First-principles data

We ran DFT-r2SCAN on ScNi4Si2 [P42/mnm] and found that its resistivity–mean free path product along the worst axis is 14.7 ×10⁻¹⁶ Ω m². When Sr3Ca2Pt2 [C2/c] is calculated with DFT-r2SCAN, the resistivity–mean free path product along the worst axis is 47.1 ×10⁻¹⁶ Ω m². We ran DFT-r2SCAN on Y3Pd2Sn3 [Cmcm] and found that its resistivity–mean free path product along the worst axis is 60.8 ×10⁻¹⁶ Ω m². When Co3Ni4Ir [C2/m] is calculated with DFT-r2SCAN, the resistivity–mean free path product along the worst axis is 12.2 ×10⁻¹⁶ Ω m² and the transport spin polarization is 26 %. When Tb3Zn11 [Immm] is calculated with DFT-r2SCAN, the resistivity–mean free path product along the worst axis is 23.7 ×10⁻¹⁶ Ω m². When Ti2Rh2Cu2InAl [P-4m2] is calculated with DFT-r2SCAN, the resistivity–mean free path product along the worst axis is 12.9 ×10⁻¹⁶ Ω m². We ran DFT-r2SCAN on YVMnSi2 [I-4m2] and found that its resistivity–mean free path product along the worst axis is 30.1 ×10⁻¹⁶ Ω m² and its transport spin polarization is 2 %. When W2Mo3Si3 [Ibam] is calculated with DFT-r2SCAN, the resistivity–mean free path product along the worst axis is 17.8 ×10⁻¹⁶ Ω m².